{"formula": "C3H10CaCl2N2O4", "sg": "P-1", "xc": "r2SCAN+rVV10 shifted to the HSE06 gap", "direct absorption onset at α = 1 μm⁻¹ [eV]": 6.71, "computed absorption edge offset above E_g [eV]": 0.03, "direct absorption onset at α = 10 μm⁻¹ [eV]": 6.90, "direct-transition absorption coefficient α(589 nm) [per μm]": 0.00, "limiting efficiency of a 0.5-micrometre-thick solar cell based on the direct absorption spectrum [%]": 0.0}
{"formula": "C13H7CdNO5", "sg": "P-1", "xc": "r2SCAN+rVV10 shifted to the HSE06 gap", "direct absorption onset at α = 1 μm⁻¹ [eV]": 4.00, "computed absorption edge offset above E_g [eV]": 0.03, "direct absorption onset at α = 10 μm⁻¹ [eV]": 4.06, "direct-transition absorption coefficient α(589 nm) [per μm]": 0.00, "limiting efficiency of a 0.5-micrometre-thick solar cell based on the direct absorption spectrum [%]": 0.0}
{"formula": "Rb2CrCl5·H2O", "sg": "Pnma", "xc": "r2SCAN+U shifted to the HSE06 gap", "direct absorption onset at α = 1 μm⁻¹ [eV]": 4.33, "computed absorption edge offset above E_g [eV]": 0.08, "direct absorption onset at α = 10 μm⁻¹ [eV]": 4.77, "direct-transition absorption coefficient α(589 nm) [per μm]": 0.00, "limiting efficiency of a 0.5-micrometre-thick solar cell based on the direct absorption spectrum [%]": 0.0}
{"formula": "K3LaAc2S6", "sg": "C2/m", "xc": "r2SCAN+rVV10 shifted to the HSE06 gap", "direct absorption onset at α = 1 μm⁻¹ [eV]": 3.82, "computed absorption edge offset above E_g [eV]": 0.16, "direct absorption onset at α = 10 μm⁻¹ [eV]": 3.95, "direct-transition absorption coefficient α(589 nm) [per μm]": 0.00, "limiting efficiency of a 0.5-micrometre-thick solar cell based on the direct absorption spectrum [%]": 0.2}